Q: What does DFT (r2SCAN) give for CaZnSi₂O₆ clinopyroxene?
A: The bulk over shear modulus is 1.90, the longitudinal sound speed is 7.21 km/s, the transverse sound speed is 4.01 km/s, the mean sound speed is 4.46 km/s, the Debye temperature is 596 K and the minimum lattice thermal conductivity is 1.7 W/(m K).

Task: estimate the DFT (r2SCAN) result for the yttrium rhodium silicide Y₃Rh₄Si₄ [Immm, orthorhombic].
Answer: states at the Fermi level 0.46 per eV per atom

Task: estimate the DFT (r2SCAN) result for Ti₂₀Ge₉Sb₃ [Pm, monoclinic].
Answer: resistivity times mean free path along worst axis 39.3 ×10⁻¹⁶ Ω m²

Task: estimate the r2SCAN shifted to the HSE06 gap result for Li6NBr3 [Ibca].
Answer: onset of direct absorption at 1 per μm 3.57 eV, computed onset above band gap 0.09 eV, onset of direct absorption at 10 per μm 4.24 eV, direct absorption at 589 nm 0.00 per μm and efficiency of an ideal solar cell 0.5 μm thick by direct absorption 1.0 %